Simulation summary

Al2Cs2P2O9 (P-1, no. 2), V_{O}[0] center (site 4 of 5), 45-atom supercell, elemental reference states by MACE-MPA-0 (machine-learned potential) -> E_f 4.3 eV
NbSiC2 (Pmn21), neutral C vacancy (next to 3 Nb and 1 Si), 32-atom cell, from the pure elements by DFT-HSE06 (remark: doubtful: it includes the strain energy of another functional's geometry) -> E_f 1.0 eV